BeCaMnP2 (P2_1/m, No. 11), (11-1)-oriented surface by DFT (r2SCAN) → E_surf 0.60 J/m^2
GeMnSb2 (I-42d, No. 122), (101)-oriented surface by r²SCAN+rVV10 (remark: perhaps lowered by a distortion) → E_surf 0.72 J/m^2
CaGa3Pd4 (P6_3/mmc, No. 194), (0001)-oriented surface by DFT (r2SCAN) → E_surf 1.01 J/m^2
Na2O7Se2 (Pnma, No. 62), (001)-oriented surface by DFT (r2SCAN) → E_surf 0.21 J/m^2